* gas-phase dissociative ionization e⁻ + BMe2(CH2Ph) → BMe(CH2Ph)⁺ (rearranged) + CH3 + 2 e⁻: PBE0-D3(BJ)//ωB97X-D3(BJ) (remark: not checked against measurements) 0 K thermochemical threshold energy 9.95 eV
* the gas-phase dissociative electron attachment e⁻ + RhCp(vtms) → RhCp⁻ + SiMe3(vinyl), vtms: vinyltrimethylsilane: r2SCAN-D4//ωB97X-D3(BJ) (remark: not checked against measurements) 0 K thermochemical threshold energy 1.75 eV
* the gas-phase dissociative electron attachment e⁻ + TaO(OH)(OtBu)2 → Ta(OH)(OtBu)2 + O⁻: ωB97M-V//ωB97X-D3(BJ) (remark: not checked against measurements) 0 K thermochemical threshold energy 6.38 eV
* gas-phase dissociative ionization e⁻ + Hf(NMe2)2 → Hf(NMe2) + NMe2⁺ (rearranged) + 2 e⁻: ωB97M-V//ωB97X-D3(BJ) (remark: not checked against measurements) 0 K thermochemical threshold energy 9.64 eV
* gas-phase dissociative ionization e⁻ + In(OH)(Me-amd)2 → In(Me-amd)2 + OH⁺ + 2 e⁻, Me-amd: N,N'-dimethylacetamidinato: r2SCAN-D4//ωB97X-D3(BJ) (remark: not checked against measurements) 0 K thermochemical threshold energy 16.76 eV
* gas-phase dissociative ionization e⁻ + Mo(acac)3 → Mo(acac)2 + acac⁺ (rearranged) + 2 e⁻, acac: acetylacetonato: ωB97M-V//ωB97X-D3(BJ) (remark: not checked against measurements) 0 K thermochemical threshold energy 12.37 eV
* gas-phase ion-pair formation e⁻ + Pd(NH2)(hfac) → Pd(hfac)⁺ + NH2⁻ + e⁻, hfac: hexafluoroacetylacetonato: r2SCAN-D4//ωB97X-D3(BJ) (remark: not checked against measurements) 0 K thermochemical threshold energy 10.12 eV
* gas-phase dissociative ionization e⁻ + NbPhCl4 → NbCl4 + Ph⁺ + 2 e⁻: ωB97M-V//ωB97X-D3(BJ) (remark: not checked against measurements) 0 K thermochemical threshold energy 10.08 eV
* the gas-phase dissociative ionization e⁻ + Mo(C2H4)(CO)3 → Mo(C2H4)(CO)2 + CO⁺ + 2 e⁻: CCSD(T)//ωB97X-D3(BJ) (remark: not checked against measurements) 0 K thermochemical threshold energy 15.83 eV
* the gas-phase ion-pair formation e⁻ + Nb(tBu)F4 → Nb(tBu)F3⁺ + F⁻ + e⁻: r2SCAN-D4//ωB97X-D3(BJ) (remark: not checked against measurements) 0 K thermochemical threshold energy 9.01 eV
* gas-phase ion-pair formation e⁻ + Co(CO)(NO)(PMe3) → Co(CO)(NO)⁻ + PMe3⁺ + e⁻: r2SCAN-D4//ωB97X-D3(BJ) (remark: not checked against measurements) 0 K thermochemical threshold energy 7.91 eV
* the gas-phase dissociative ionization e⁻ + La(NEtMe)2(OH) → La(NEtMe)2⁺ (rearranged) + OH + 2 e⁻: ωB97M-V//ωB97X-D3(BJ) (remark: not checked against measurements) 0 K thermochemical threshold energy 9.70 eV